Simulation summary

| formula | space group | system | theory | remark | result |
|---|---|---|---|---|---|
| 4H-SiC | P63mc | Li migration by the interstitial mechanism, path: the lowest for long-range travel within one plane, charge +1 | r2SCAN meta-GGA | a rival form or path lies close; not checked against measurements | diffusion barrier at -1.5% volume change under isotropic (hydrostatic) strain 2.047 eV; diffusion barrier at +1.5% volume change under isotropic (hydrostatic) strain 1.979 eV; Em at -2% biaxial (001) in-plane strain 2.045 eV; Em at +2% biaxial (001) in-plane strain 1.974 eV; diffusion barrier for the most favourable orientation under uniaxial [100] loading, strain -1% 1.998 eV; diffusion barrier for the most favourable orientation under uniaxial [100] loading, strain +1% 1.967 eV |
| diamond (C) | - | interstitial Cl diffusion, path: the lowest for long-range travel, charge -1 | r2SCAN meta-GGA | a change of spin could lower the barrier; this method missed its lab check | diffusion barrier at -1.5% volume change under isotropic (hydrostatic) strain 2.413 eV; diffusion barrier at +1.5% volume change under isotropic (hydrostatic) strain 2.301 eV; migration energy at +2% biaxial strain in the (001) plane for the most favorable orientation 2.063 eV; diffusion barrier for the most favourable orientation under uniaxial [110] loading, strain +1% 2.356 eV |
| wurtzite OZn | - | diffusion of the In_{Zn}-V_{Zn} complex, path: the lowest for long-range travel within one plane, charge -1 | r2SCAN meta-GGA | a rival form or path lies close; not checked against measurements | diffusion barrier at -1.5% volume change under isotropic (hydrostatic) strain 1.223 eV; diffusion barrier at +1.5% volume change under isotropic (hydrostatic) strain 1.163 eV; Em at -2% biaxial (001) in-plane strain 1.105 eV; Em at +2% biaxial (001) in-plane strain 1.256 eV; diffusion barrier for the most favourable orientation under uniaxial [100] loading, strain -1% 1.177 eV; diffusion barrier for the most favourable orientation under uniaxial [100] loading, strain +1% 1.199 eV |
| hexagonal La2O3 | P-3m1 | interstitial Ru diffusion, path: the lowest for long-range travel within one plane, charge +1 | r2SCAN meta-GGA | the supercell may bias an open shell's anisotropy; not checked against measurements | diffusion barrier at -1.5% volume change under isotropic (hydrostatic) strain 2.252 eV; diffusion barrier at +1.5% volume change under isotropic (hydrostatic) strain 1.925 eV; Em at -2% biaxial (001) in-plane strain 2.105 eV; Em at +2% biaxial (001) in-plane strain 1.924 eV; diffusion barrier for the most favourable orientation under uniaxial [100] loading, strain -1% 2.122 eV; diffusion barrier for the most favourable orientation under uniaxial [100] loading, strain +1% 2.043 eV |